Computed values

crystal, space group, theory, cell volume per atom [A^3/atom]
beryllium mercury zinc telluride (BeHgZn2Te4), R3m, PET-OMAD-S (machine-learned potential), 28.0
ordered Mg0.25Zn0.75Se0.25Te0.75, R3m, PET-MAD-S 1.6+D3(BJ) (machine-learned potential), 27.5